Simulation summary

Si$_{2}$GeO$_{6}$ [C2, monoclinic], -1.5% equibiaxial strain in (001) / PET-MAD-S 1.6 (machine-learned potential) / energy relative to the unstrained cell 1.594 meV/atom / mean in-plane stress, positive in tension -1.326 GPa